First-principles data

When bond scission in SiHI2* yielding SiI2* + H* on Si-terminated TiSi(210) (axes chosen so that b < c < a) is calculated with rev-vdW-DF2 (remark: the barrier may be far too high, as the path may not begin at the reactant's lowest pose), the Si-H distance in the transition state (breaking bond) is 1.91 Å, the magnitude of the transition state's imaginary frequency (rigid slab) is 695 cm-1, the net Bader charge on the adsorbate in the transition state is -0.72 e and the zero-point correction to the forward barrier is -0.08 eV. When the SiH3F(a) → SiH2F(a) + H(a) step on the C49-TiSi2(021) slab terminated by Si (bulk cell with a < c < b) is calculated with rev-vdW-DF2, the Si-H distance in the transition state (breaking bond) is 2.06 Å, the magnitude of the transition state's imaginary frequency (rigid slab) is 132 cm-1, the net Bader charge on the adsorbate in the transition state is -0.68 e and the zero-point correction to the forward barrier is -0.08 eV.